| compound | space group | functional | result |
|---|---|---|---|
| SrNi$_3$B | Imma | r2SCAN meta-GGA | quadrupole coupling size (B) 0.965 MHz; highest NQR line (B) 0.500 MHz |
| Ca3V2O3S4 | P63 | r2SCAN meta-GGA | quadrupole coupling size (O) 1.34 MHz; highest NQR line (O) 0.375 MHz |
| CsKPuF$_6$ | P$\bar{3}$1c | r2SCAN+U | quadrupole coupling size (K) 2.54 MHz; highest NQR line (K) 1.30 MHz; field gradient Vzz (F) 3.56 ×10²¹ V/m²; field gradient's asymmetry (F) 0.02 |
| Sc$_2$PdAl$_8$ | P4/mmm | r2SCAN meta-GGA | quadrupole coupling size (Pd) 32.6 MHz; highest NQR line (Pd) 9.79 MHz |
| La2Ru2Si | C2/c | r2SCAN meta-GGA | quadrupole coupling size (Ru) 157 MHz; highest NQR line (Ru) 42.7 MHz; field gradient Vzz (Si) -3.14 ×10²¹ V/m²; field gradient's asymmetry (Si) 0.65 |
| RbPrCr$_2$O$_8$ | P$\bar{3}$m1 | r2SCAN meta-GGA | quadrupole coupling size (Cr) 2.75 MHz; highest NQR line (Cr) 1.37 MHz |
| CsLaCuO$_3$ | C2/m | r2SCAN+U | quadrupole coupling size (La) 40.1 MHz; highest NQR line (La) 8.57 MHz; field gradient Vzz (Cu) 2.39 ×10²¹ V/m²; field gradient's asymmetry (Cu) 0.05; quadrupole coupling size (Cu) 12.7 MHz; highest NQR line (Cu) 6.36 MHz |
| ScNi3CuB | P6/mmm | r2SCAN meta-GGA | quadrupole coupling size (Cu) 23.1 MHz; highest NQR line (Cu) 11.6 MHz; field gradient Vzz (B) -0.59 ×10²¹ V/m²; field gradient's asymmetry (B) 0.00; quadrupole coupling size (B) 0.583 MHz; highest NQR line (B) 0.292 MHz |
| SrCo$_6$S$_8$ | R$\bar{3}$ | r2SCAN meta-GGA | quadrupole coupling size (Co) 30.8 MHz; highest NQR line (Co) 6.58 MHz |
| Mn$_2$CuAl$_3$ | P4/mmm | r2SCAN meta-GGA | quadrupole coupling size (Cu) 5.14 MHz; highest NQR line (Cu) 2.57 MHz |
| RbLuGeS3 | P21/m | r2SCAN+rVV10 | quadrupole coupling size (Lu) 184 MHz; highest NQR line (Lu) 38.6 MHz; field gradient Vzz (Ge) -9.62 ×10²¹ V/m²; field gradient's asymmetry (Ge) 0.23; quadrupole coupling size (Ge) 45.6 MHz; highest NQR line (Ge) 7.56 MHz |
| Tl$_3$ScSb$_2$Se$_6$ | C2/m | r2SCAN+rVV10 | quadrupole coupling size (Sb) 17.8 MHz; highest NQR line (Sb) 5.33 MHz |
| Rb$_2$K$_3$NaI$_6$ | C2/m | r2SCAN+rVV10 | quadrupole coupling size (Na) 0.228 MHz; highest NQR line (Na) 0.116 MHz |
| La$_2$TaIr$_4$Ge$_3$ | P$\bar{4}$m2 | r2SCAN meta-GGA | quadrupole coupling size (Ta) 588 MHz; highest NQR line (Ta) 126 MHz |
| MnRuSi | Pnma | r2SCAN meta-GGA | quadrupole coupling size (Ru) 32.0 MHz; highest NQR line (Ru) 8.89 MHz; field gradient Vzz (Si) 2.81 ×10²¹ V/m²; field gradient's asymmetry (Si) 0.21 |
| Ba$_4$Bi$_3$InO$_{12}$ | Im$\bar{3}$m | r2SCAN meta-GGA | quadrupole coupling size (Bi) 121 MHz; highest NQR line (Bi) 20.1 MHz; field gradient Vzz (In) 0.00 ×10²¹ V/m² |